Computed values

| Compound | System | Theory | Seebeck coefficient at 600 K (doping 1e+18 per cm³) [μV/K] | Seebeck coefficient at 600 K (doping 1e+19 per cm³) [μV/K] | Seebeck coefficient at 600 K (doping 1e+20 per cm³) [μV/K] | Seebeck coefficient at 600 K (doping 1e+21 per cm³) [μV/K] |
|---|---|---|---|---|---|---|
| defect chalcopyrite HgAl2S4 | hole carriers | r2SCAN with spin–orbit coupling | 816 | 618 | 420 | 223 |